DFT results

1. alpha-quartz SiO₂ (P3₂21), B at the Si position paired with the Cu interstitial, charge -1, spin 1/2, about C2 symmetry, nucleus: Cu with 2 O at 2.07 Å and 1 Si at 2.34 Å, part of the defect and with the most spin: PBEsol on HSE06 geometries (remark: transition-metal guests' couplings missed their lab check; this charge is never the stable one; much of the isotropic part may be the PAW potential's error; the orbital term is left out, and may be large) isotropic ⁶³Cu hyperfine coupling a 3349 MHz